Calculated properties

Hf3Zr3PdSb2 in P31m, #157, neutral Pd_Sb center, calculated in a cell of 27 atoms | r²SCAN | density of states within about 0.4 eV of the Fermi energy: 0.828 states/eV per atom
NbW2SnS8 in P3m1 | MS1 | density of states within about 0.4 eV of the Fermi energy: 0.226 states/eV per atom
CaPt3B in P4mm, #99 | mBEEF (remark: doubtful) | density of states within about 0.4 eV of the Fermi energy: 0.360 states/eV per atom
Pd6Sn2Te in P-62m, #189, neutral Pd_Sn center, calculated in a cell of 27 atoms | vdW-DF-cx | density of states within about 0.4 eV of the Fermi energy: 0.385 states/eV per atom
PdNi2Ge4 in R-3m, #166 | HISS | density of states within about 0.4 eV of the Fermi energy: 0.254 states/eV per atom
Ba2Au5Sb3 in P-4m2, #115 | HSE06 | density of states within about 0.4 eV of the Fermi energy: 0.295 states/eV per atom
Mg5Au3 in I4/mcm, Zn substituting for Au (next to 10 Mg), 5.56% Zn | r²SCAN | density of states within about 0.4 eV of the Fermi energy: 0.246 states/eV per atom
Ba3Sr in Cmcm, #63 | PBEsol | density of states within about 0.4 eV of the Fermi energy: 1.411 states/eV per atom